lone Bi adatom at a square-microfaceted A step on Au(111) | DFT (PBEsol) (remark: the same calculation in r2SCAN+rVV10 missed its lab check on metal adatoms) | adsorption energy at the step's foot, from the free atom (negative if bound): -4.015 eV
single Al adatom at an Ta-substituted A-type step of Al(111), with every second edge atom replaced by Ta | r2SCAN+rVV10 (remark: this method missed its lab check on metal adatoms; a lower site may have been missed; the adatom is metastable, as it's lower once it enters or rearranges the surface; the added element's arrangement is assumed) | adsorption energy at the step's foot, from the free atom (negative if bound): -4.069 eV
Ru adatom on Ru(0001) at a B step with a triangular microfacet and Ni at every third edge site | RPBE (remark: the same calculation in r2SCAN+rVV10 missed its lab check on metal adatoms; functionals disagree on its spin; the added element's arrangement is assumed) | adsorption energy at the step's foot, from the free atom (negative if bound): -5.155 eV
a single Zn adatom at an A step (with a square microfacet) of Re(0001) | DFT (PBEsol) (remark: the same calculation in r2SCAN+rVV10 missed its lab check on metal adatoms) | adsorption energy at the step's foot, from the free atom (negative if bound): -2.483 eV
single Sn adatom at a close-packed step on the Ag(100) surface | r2SCAN+rVV10 (remark: this method missed its lab check on metal adatoms) | adsorption energy at the step's foot, from the free atom (negative if bound): -3.788 eV